Calculated properties

ordered PtIn1.5Ga0.5 in P-4m2 by GGA-PBEsol → density of states within about 0.2 eV of the Fermi level 0.411 states/eV per atom